First-principles data

Within PBEsol on HSE06 geometries, a vacancy of Al in θ-Al2O3 (C2/m) (charge -1, spin 1, on the Al site with 4 O at a mean 1.77 Å, about C2h symmetry, nucleus: Al with 6 O at 1.89 to 1.96 Å, part of the defect, 3.61 Å from the atom with the most spin) is found to have a ²⁷Al CQ of 6.21 MHz and an atomic spin population (Voronoi partitioning) of -0.001 electrons.
Within PBEsol on HSE06 geometries, C at an interstitial site in aluminium nitride (AlN) (charge 0, spin 1, about Cs symmetry, nucleus: Al with 4 N at 1.92 to 1.96 Å, 2.49 Å from the atom with the most spin) (remark: the ground state is unsure) is found to have a ²⁷Al CQ of 4.33 MHz and an atomic spin population (Voronoi partitioning) of 0.026 electrons.